Computed values

* BaSrMg2P2H2 (P3m1), superlattice with a 2 + 2 repeat: r2SCAN calculated bandgap energy 2.08 eV
* zinc-blende CdSe (F-43m): r2SCANh calculated bandgap energy 1.56 eV [experimental value: band gap = 1.7 eV (zincblende, 300 K)]
* SrY2Se2S2 (P2), superlattice with a 2 + 2 repeat: r2SCANh calculated bandgap energy 2.32 eV
* FeRuNi2Au4 (P4mm), 1 + 1 superlattice: PBEsol+SOC calculated bandgap energy 0.00 eV
* Ag2BiSb (Pmma), superlattice with a 1 + 1 repeat: LDA calculated bandgap energy 0.00 eV
* VPdAu (Pmmm), superlattice with a 1 + 1 repeat: LDA calculated bandgap energy 0.00 eV
* Hg4SrBiAs (R3m), 1 + 1 superlattice: PBEsol calculated bandgap energy 0.00 eV
* NbWS4 (R-3m), superlattice with a 1 + 1 repeat: GFN1-xTB (tight binding) calculated bandgap energy 0.00 eV
* Au4Ni (I4/mmm): PBEsol calculated bandgap energy 0.00 eV
* Mg2La3Sn (Cmmm): HSE06 calculated bandgap energy 0.00 eV
* Rb4CuAgP2 (C2/m), superlattice with a 1 + 1 repeat: M08-HX calculated bandgap energy 3.33 eV
* MgNb2C (R-3m): r2SCAN+SOC calculated bandgap energy 0.00 eV
* NiAs-type AlAs (P63/mmc): PBEsol calculated bandgap energy 0.00 eV [experimental value: AlAs (zincblende, F-43m): band gap = 2.13 eV (300 K, indirect)]
* VCoNiSi3 (R3m): HSE06 calculated bandgap energy 0.72 eV
* beta-PbO (Pbcm): HSE06 calculated bandgap energy 2.95 eV [experimental value: band gap = 2.7 eV (orthorhombic, indirect)]
* 3R-copper(I) aluminate: LMBJ calculated bandgap energy 2.17 eV
* tungsten tetraboride (Immm): HSE06 calculated bandgap energy 0.00 eV
* CrRu2ZnGa (Pmmn), superlattice with a 2 + 2 repeat: PBEsol+DMFT calculated bandgap energy 0.00 eV
* cobalt monoselenide, 2D sheet, bilayer, 180° twist, Se on top of Co: HSEsol calculated bandgap energy 0.00 eV
* MoWFe2Pt4 (P4/mmm), superlattice with a 1 + 1 repeat: HSE06 calculated bandgap energy 0.00 eV
* cubic perovskite calcium zirconium oxide: SOGGA11-X calculated bandgap energy 7.08 eV
* TaNbS4 (P-6m2), superlattice with a 3 + 3 repeat: OFR2 calculated bandgap energy 0.00 eV
* ZrSnSSe3 (Cm): BEEF-vdW calculated bandgap energy 0.00 eV
* AgLaPdPtAl2 (P2/c), 2 + 2 superlattice: r2SCAN+SOC calculated bandgap energy 0.00 eV